According to LDA, a FeB-type TiSi(010) slab (space group Pnma) (3.6 Å film) has a surface energy of 2.33 J m⁻².
According to PET-OMat-S (machine-learned potential), a ZrHf2CN2(10-10) slab (space group P-3m1) (8.4 Å film) has a surface energy of 2.54 J m⁻².
At the GGA-PBEsol level, the (100) surface of BaPtSi3 (space group I4mm) (6.6 Å film) shows a surface energy of 1.00 J m⁻².
According to MACE-MPA-0 (machine-learned potential), a Ga3PAsSb(11-20) slab (space group P3m1) (6.1 Å film) has a surface energy of 0.50 J m⁻².
At the SevenNet-l3i5 (machine-learned potential) level, the (001) surface of FeSi-type RuSi (space group P213) (11.7 Å film) shows a surface energy of 1.80 J m⁻².
At the GGA-PBEsol level, an α-GaLiO2(11-20) slab (7.3 Å film) shows a surface energy of 1.66 J m⁻².
At the r²SCAN level, a delta′-NbN(10-10) slab (10.2 Å film) (remark: doubtful: it includes the strain energy of another functional's geometry) shows a surface energy of 2.44 J m⁻².
According to PET-OMat-S (machine-learned potential), the (010) surface of MnP-type ZrTe (space group Pnma) (7.6 Å film) has a surface energy of 0.85 J m⁻².